At the level of a mean-field microkinetic model on RPBE//rev-vdW-DF2 (worse than guessing on published processes), thermal ALD of CoSi₂ on Co/Si-terminated CoSi₂(110) using CoCl₂ and then SiH₃CH₃ (doses: 10 Pa for 2 s then 100 Pa for 10 s, with 5 s purges) (remark: this model missed its lab check; growth may be false or begin too cold, as the functionals may put it too far downhill; growth from the precursor alone may be false; some by-products' volatility is assumed; saturation is unsure, as dense layers rebuild the surface; self-limited growth, off the film's composition, with solid C favoured) shows a net Co growth per cycle at 400 °C of 8.8 atoms/nm² and a net Si growth per cycle at 400 °C of 4.8 atoms/nm². At the level of a mean-field microkinetic model on r2SCAN+rVV10//rev-vdW-DF2 (worse than guessing on published processes), thermal ALD of Co on Co(0001) from Co(iPr-amd)2, then Zn(C2H5)2 (doses: 10 Pa for 2 s then 100 Pa for 10 s, with 5 s purges, iPr-amd: N,N'-diisopropylacetamidinate) (remark: this model missed its lab check; the precursor already loosens a ligand as it lands; the model has no sink for the precursor's carbon, so any that stays limits growth; the precursor may be bound too weakly, as this method favours another spin; saturation is unsure, as dense layers rebuild the surface; the cycles deposit an excess of the co-reactant's metal, with solid C favoured; the co-reactant alone keeps depositing its own metal; the outcome rests on a by-product's vapour pressure, which is very unsure) shows a net Co growth per cycle at 200 °C of 0.00 atoms/nm², a net Co growth per cycle at 300 °C of 0.00 atoms/nm² and a net Co growth per cycle at 400 °C of 0.00 atoms/nm².